Simulation summary

[DFT-PBEsol] PtSnO₄ [No. 10], neutral missing oxygen atom (next to 2 Pt and 1 Sn), pure-element reservoirs, 24-atom supercell: ΔEf = 2.91 eV
[DFT (LDA)] Al₂Zn₁₃ [No. 166], neutral hydrogen interstitial defect, supercell size: 30 atoms, chemical potential limit: Al-rich (remark: doubtful: it includes the strain energy of another functional's geometry): ΔEf = 1.04 eV
[vdW-DF-cx] SiSn [No. 44], neutral missing silicon atom (site 4 of 5), supercell size: 30 atoms, chemical potential limit: Sn-rich (remark: doubtful: it includes the strain energy of another functional's geometry): ΔEf = 1.24 eV
[r2SCAN+rVV10] In₃NiSc₄ [No. 123], neutral scandium on the indium site (site 2 of 2), pure-element reservoirs, 32-atom supercell (remark: doubtful: it includes the strain energy of another functional's geometry): ΔEf = 0.98 eV
[MACE-MPA-0 (machine-learned potential)] In₂SnGeP₄ [No. 42], neutral missing phosphorus atom (site 1 of 2), pure-element reservoirs, 32-atom supercell (remark: doubtful: it relaxed to a cell whose proportions differ from the given one's by over 8%): ΔEf = 0.02 eV
[DFT (r2SCAN)] WVTi₃C₅ [No. 160], neutral missing vanadium atom, pure-element reservoirs, 40-atom supercell: ΔEf = 4.80 eV
[PET-OMAD-S (machine-learned potential)] Sc₄BBrCl₄ [No. 12], neutral boron on the chlorine site (4-fold site), pure-element reservoirs, 30-atom supercell: ΔEf = 5.19 eV
[hybrid DFT (HSE06)] SnY₄PTe₂ [No. 10], neutral phosphorus on the tellurium site (site 2 of 2), pure-element reservoirs, 32-atom supercell (remark: doubtful: it includes the strain energy of another functional's geometry): ΔEf = -0.14 eV
[DFT-PBEsol] TiCsO₆I [No. 149], neutral missing oxygen atom, pure-element reservoirs, 27-atom supercell: ΔEf = 1.35 eV
[optB86b-vdW] Zr₂Hf₃N₅ [No. 8], neutral missing zirconium atom (site 1 of 2), pure-element reservoirs, 30-atom supercell (remark: doubtful: it includes the strain energy of another functional's geometry): ΔEf = 3.42 eV
[rev-vdW-DF2] Pt₂S₃ [No. 166], neutral missing platinum atom (3-fold site), supercell size: 40 atoms, chemical potential limit: Pt-rich (remark: doubtful: it includes the strain energy of another functional's geometry): ΔEf = 2.27 eV
[DFT-PBEsol] MgBaS₂O₈ [No. 148], neutral missing magnesium atom, pure-element reservoirs, 48-atom supercell: ΔEf = 10.29 eV
[BLYP] NiNa₂O₂ [No. 36], neutral missing oxygen atom (6-fold site), pure-element reservoirs, 30-atom supercell (remark: doubtful: it includes the strain energy of another functional's geometry): ΔEf = 3.63 eV
[PET-OMAD-S (machine-learned potential)] Pd₃Ir [No. 139], neutral palladium on the iridium site, supercell size: 32 atoms, chemical potential limit: Ir-rich: ΔEf = -0.81 eV
[DFT-PBEsol] SnSi5 [P3m1], neutral H interstitial, 36-atom cell, Sn-rich: ΔEf = 1.34 eV
[MACE-MPA-0 (machine-learned potential)] Si₈C₇Ge [No. 216], neutral carbon self-interstitial, pure-element reservoirs, 64-atom supercell: ΔEf = 2.74 eV